Simulation summary

[r2SCAN] Sc6VO12 (R-3), (21-31) surface: surface energy = 0.78 J/m²
[r2SCAN] lanthanum arsenate (I4_1/amd, No. 141): energy of formation = -2.59 eV per atom [experiment: LaAsO4 (P21/c): formation enthalpy -1556.9 kJ/mol (298 K)]
[HSE06] CuBeGaSe3 (Cm): lattice thermal conductivity in its best direction at 300 K by the Boltzmann equation in HSE06 = 10.94 W/(m K)
[r²SCAN+rVV10] CdAlSbS (Pmn2_1, No. 31), temperature: 300: lattice thermal conductivity in its best direction at 300 K by the Boltzmann equation in r2SCAN = 9.64 W/(m K), mean lattice thermal conductivity with one isotope of each element at 300 K by the Boltzmann equation in r2SCAN = 8.24 W/(m K), share of the heat-carrying phonons' scattering that is by four-phonon collisions at 300 K by the Boltzmann equation in r2SCAN = 15.7 %, free path beyond which half of the heat is carried at 300 K by the Boltzmann equation in r2SCAN = 251.2 nm, lattice thermal conductivity along a at 300 K by the Boltzmann equation in r2SCAN = 9.64 W/(m K), lattice thermal conductivity along b at 300 K by the Boltzmann equation in r2SCAN = 6.48 W/(m K)
[r²SCANh, of the electrons alone, at long wavelengths] CsSrSiO3(OH) (P21): birefringence = 0.026, refractive index = 1.621
[MPB, on r²SCAN with the gap of HSE06] strontium zinc silicate (P-42_1m, No. 113): shortest wavelength at which a waveguide's dispersion is anomalous = 610 nm
[HSE06, with r²SCAN's spin-orbit correction] AsIO5 (Cc, No. 9): calculated band gap in the photodiode = 3.89 eV
[r2SCAN] Nb3BeC (Cmcm, No. 63), (130) facet: work function = 4.38 eV